Calculated properties

Sm2Te4O11 (space group C2/c, no. 15); r2SCAN shifted to the HSE06 gap; static refractive index n(0) 2.07; high-frequency dielectric constant ε_∞ 4.28; optical constant n at 589 nm 2.12; optical birefringence (λ → ∞) 0.226; birefringence at 589 nm 0.252; V-number 27
FrSeF6 (space group R-3m, no. 166); r2SCAN meta-GGA; nearest-neighbour bond length d(Se–F) 1.83 angstrom; nearest-neighbour bond length d(Fr–F) 3.20 angstrom